Simulation summary

crystal	space group	case	functional	remark	surface energy [J m-2]	experiment
Bi₁₂RhTa₂TcO₂₈(011̄) surface	P1, no. 1	-	DFT-r2SCAN	may be polar	0.57	-
Pd₄Au₂Hg₂Sb(130) surface	Cmmm, no. 65	-	DFT-r2SCAN	-	0.75	-
half-Heusler NbCoSb	F-43m	(110) surface	DFT-r2SCAN	-	1.10	-
Mg₄Zn₃O₇(203̄) surface	C2/m, no. 12	-	DFT-r2SCAN	-	0.98	-
Sc3ZrP4	Cmmm	(201) surface	DFT-r2SCAN	-	0.83	-
Pd₄Pt₂Au₃Bi(001) surface	Imm2, no. 44	-	r2SCAN+rVV10	-	1.51	-
ordered Hf₁.₅Ti₀.₅O₃(021) surface	Cmm2, no. 35	-	DFT-r2SCAN	-	1.43	-
L12 Cu3Au	Pm-3m	(221) surface	DFT-r2SCAN	-	1.48	-
Hg₃Zn₃Se₄S₂(010) surface	Fdd2, no. 43	-	r2SCAN+rVV10	-	0.41	-
ordered Ba₀.₅Ca₀.₅H₂(110) surface	Pnma, no. 62	-	DFT-r2SCAN	perhaps lowered by a distortion	0.39	-
Ni3In6Te	Fmm2	(101) surface, no spin	DFT-r2SCAN	-	0.56	-
MgTi₄C₂N₃(011̄4) surface	P3m1, no. 156	-	DFT-r2SCAN	-	1.60	-
Zr₈C₅O₄(001) surface	P2₁/m, no. 11	-	DFT-r2SCAN	-	0.31	-
Na₃AgMo₂O₈(112̄3) surface	R3̄m, no. 166	-	DFT-r2SCAN	-	0.58	-
ordered Sn₀.₂₅Ge₀.₇₅(210) surface	P4̄m2, no. 115	-	DFT-r2SCAN	-	0.97	-
NiPb(100) surface	P4/nmm, no. 129	nonmagnetic calculation	DFT-r2SCAN	-	0.26	-
Rh₃In₅SiTe(131) surface	Fmm2, no. 42	-	DFT-PBEsol	-	1.04	-
Nb3WIr2Pt6	Amm2	(100) surface	DFT-r2SCAN	-	2.31	-
4H-SiC	P63mc	(21-30) surface	DFT-r2SCAN	-	3.14	SiC (phase not stated): mean surface energy 2.8 J/m² (ceramic)
BaCuN(104) surface	P4₂/mmc, no. 131	-	r2SCAN+rVV10	-	0.84	-
Pt4Cu2ZnAl	P4/mmm	(113) surface	DFT-r2SCAN	-	1.77	-
Pb₂PtSn₃O₁₂(113̄) surface	P2/c, no. 13	-	r2SCAN+rVV10	-	1.41	-
K₂Ag(HF₂)I₂(061) surface	C222₁, no. 20	-	r2SCAN+rVV10	-	0.27	-
Zr₃Ru₄Bi(0001) surface	R3̄m, no. 166	-	r2SCAN+rVV10	-	1.54	-
Sc₃Zr₄Ir₄Cu₃Sn₃Sb₄(311̄) surface	C2, no. 5	-	DFT-r2SCAN	may be polar	1.61	-
Sr₂La₂Mg₂TaSbO₁₂(010) surface	P2₁, no. 4	-	DFT-r2SCAN	-	1.49	-
Cs2PdAuI5	P4/mmm	(001) surface	DFT-r2SCAN	perhaps lowered by a distortion	0.06	-
Hf₄N₅(100) surface	I4/m, no. 87	-	DFT-r2SCAN	-	1.70	-
CoSi₃P₃(010) surface	Cm, no. 8	nonmagnetic calculation	DFT-r2SCAN	-	1.74	-
Zr₂Ni₂Sn(100) surface	P4/mbm, no. 127	nonmagnetic calculation	DFT-r2SCAN	-	1.97	-
Ta₃Co₃GaSb₂(101) surface	Imm2, no. 44	nonmagnetic calculation	DFT-r2SCAN	-	1.81	-
ordered Hf₁.₅Zr₁.₅O₅Se(311̄) surface	Pc, no. 7	-	r2SCAN+rVV10	-	1.31	-